DFT results

AgSc₂Zn (Fm3̄m, #225); DFT-r2SCAN; number of 3d electrons per scandium atom in filled states 2.0; band center ε_3d − E_F of occupied Sc states -1.66 eV; number of 4d electrons per silver atom in filled states 9.7; band center ε_4d − E_F of occupied Ag states -5.40 eV; number of 3d electrons per zinc atom in filled states 9.9; band center ε_3d − E_F of occupied Zn states -7.23 eV
CNbPV (P6₃mc, #186); DFT-r2SCAN; mean Bader effective charge Q_B of Nb 1.54 e; mean Bader effective charge Q_B of V 1.40 e; mean Bader effective charge Q_B of C -1.78 e; mean Bader effective charge Q_B of P -1.16 e
AlCu₄GaTi₂ (P4/mmm, #123); DFT-r2SCAN; number of 3d electrons per titanium atom in filled states 3.1; band center ε_3d − E_F of occupied Ti states -2.38 eV; number of 3d electrons per copper atom in filled states 9.7; band center ε_3d − E_F of occupied Cu states -4.02 eV; number of 4s electrons per gallium atom in filled states 1.2; band center ε_4s − E_F of occupied Ga states -7.78 eV
GaNi₂Sc₃ (P4/mmm, #123); DFT-r2SCAN; L* 71; colour parameter a* 2; b* coordinate in CIELAB colour space 1; CIELAB chroma 2
Ga₇Zn₅ (C2/m, #12); DFT-r2SCAN; interband contribution to ε_2 at 0.5 eV 353; interband contribution to ε_2 at 0.75 eV 136; interband contribution to ε_2 at 1 eV 69; interband contribution to ε_2 at 1.25 eV 47; interband contribution to ε_2 at 1.5 eV 41; interband contribution to ε_2 at 2 eV 22
Cl₂Pa₂Rb₃S₅ (I4/mmm, #139); r²SCAN+rVV10; magnetization M 0.0 μ_B/atom
Tl2SrPuCl8 (P-1); r²SCAN+U; ⟨V_Bader⟩(Tl) 33.5 Å³; ⟨V_Bader⟩(Sr) 20.1 Å³; ⟨V_Bader⟩(Pu) 18.2 Å³; ⟨V_Bader⟩(Cl) 35.2 Å³
CuNbSi (I4/mmm, #139); DFT-r2SCAN; bulk modulus B_0 194 GPa
O₈Sn₃Sr₂ (C2/m, #12); DFT-r2SCAN; ⟨V_Bader⟩(Sr) 18.1 Å³; ⟨V_Bader⟩(Sn) 10.3 Å³; ⟨V_Bader⟩(O) 15.9 Å³
BeKTe₃Y (Cmcm, #63); r²SCAN+rVV10; formation enthalpy -1.2 eV per atom
CsCuInBr6 (P1); r²SCAN+rVV10; energy offset ΔE to the next same-spin valence band 0.01 eV
O₃PtZn (R3̄, #148); DFT-r2SCAN; atomic volume 11 Å3/atom
Pb2Cu(PO4)2 (C2/m); r²SCAN+U; V_zz at the Pb nucleus -9.73 ×10²¹ V/m²; quadrupole asymmetry parameter for lead 0.46; V_zz at the Cu nucleus -8.49 ×10²¹ V/m²; quadrupole asymmetry parameter for copper 0.05; magnitude of C_Q(Cu) 45.1 MHz; frequency of the uppermost Cu NQR line 22.6 MHz
BaPd₅Si₃ (Cmcm, #63); DFT-r2SCAN; interband contribution to ε_2 at 3 eV 9.5; interband contribution to ε_2 at 5 eV 5.6
C₉H₇BrN₂O₄ (P2₁, #4); DFT-HSE06; calculated minimum direct energy gap 3.16 eV; calculated energy gap including spin-orbit interaction 3.14 eV
YAlO3 (Pnma); DFT-r2SCAN; stiffness matrix element C11 317 GPa; stiffness matrix element C12 137 GPa; stiffness matrix element C13 131 GPa; stiffness matrix element C22 358 GPa; stiffness matrix element C23 147 GPa; stiffness matrix element C33 389 GPa
La12Co5Ru (C2/m), 99Ru Mössbauer spectrum; r²SCAN+rVV10; isomer shift (IS) at the Ru site relative to Ru metal 0.42 mm/s; nuclear quadrupole coupling constant of ruthenium -0.14 mm/s; V_zz at the Ru nucleus -1.87 ×10²¹ V/m²; quadrupole asymmetry parameter for ruthenium 0.13
Fr3IrF6 (C2/m); DFT-r2SCAN; electron DOS mass m_de 0.39 m_e; effective DOS N_c (T = 300 K) 6.1e+18 cm⁻³; splitting between the lowest and second-lowest conduction bands 0.16 eV; density of states effective mass of holes 33 m_e; VB effective density of states at 300 K 4.7e+21 cm⁻³; energy separation between the two highest valence bands 0.00 eV
C₂₈H₃₀N₄NiO₈ (P1̄, #2); r²SCAN+rVV10; hole mass along an axis tilted 2° from [101] 17 m_e
CaNiTa2N4 (Cmcm); DFT-r2SCAN; interband contribution to ε_2 at 0.5 eV 43; interband contribution to ε_2 at 0.75 eV 15; interband contribution to ε_2 at 1 eV 6.9; interband contribution to ε_2 at 1.25 eV 4.8; interband contribution to ε_2 at 1.5 eV 3.7; interband contribution to ε_2 at 2 eV 9.5
Ir₄NiP₃Y₂ (P4̄m2, #115); DFT-r2SCAN; N(E_F) 0.29 per eV per atom
Bi₂MgSr (P4/nmm, #129); r²SCAN+rVV10; V_zz at the Sr nucleus 0.25 ×10²¹ V/m²; quadrupole asymmetry parameter for strontium 0.00; magnitude of C_Q(Sr) 1.83 MHz; frequency of the uppermost Sr NQR line 0.306 MHz; V_zz at the Mg nucleus 0.07 ×10²¹ V/m²; quadrupole asymmetry parameter for magnesium 0.00
AgMoO₆Sr₂ (P2₁/c, #14); DFT-r2SCAN; hole effective mass along the a axis 1.5 m_e; b-axis hole mass m_h,b 1.7 m_e; out-of-plane hole effective mass (⊥ ab) 5.5 m_e
Zr4Fe7Si6 (Im-3m); DFT-r2SCAN (remark: metallic, and in good metals electrons carry most of the heat); B/G 1.47; v_l 6.51 km s⁻¹; shear wave velocity 3.89 km s⁻¹; mean acoustic wave velocity 4.31 km s⁻¹; Debye temperature (Θ_D) 530 K; minimum phonon thermal conductivity 1.4 W/mK
Cr₃GeV₂ (P6₃/mmc, #194); DFT-r2SCAN; volume-normalized absorption cross section of a small nanosphere in water (400–700 nm) 8.7 μm²/μm³; volume-normalized absorption cross section of a small nanosphere in water (700–1350 nm) 2.9 μm²/μm³
Fe₂GaPd₆ (Fmmm, #69); DFT-r2SCAN; spontaneous magnetization 0.72 T; P(E_F) -48 %
Li₃PaSe₆U₂ (C2/m, #12); DFT-r2SCAN; formation enthalpy -1.6 eV per atom
Na4Cd3(CO3)4(OH)2 (P21/c); r²SCAN+rVV10; formation enthalpy -1.7 eV per atom
RuAuSb6 (C2/m); r²SCAN+rVV10; calculated energy gap including spin-orbit interaction 0.00 eV
BaLa₂Pt₉ (R3̄m, #166); DFT-r2SCAN; interband contribution to ε_2 at 3 eV 15; interband contribution to ε_2 at 5 eV 7.9
SrAl4O7 (Pmn21); r²SCAN + SOC; valence-band spin splitting Δ_v 0.00 meV; spin-splitting energy ΔE (CB) 0.00 meV
Sc3Pd12In (P4/mmm); DFT-r2SCAN; interband contribution to ε_2 at 3 eV 13; interband contribution to ε_2 at 5 eV 6.9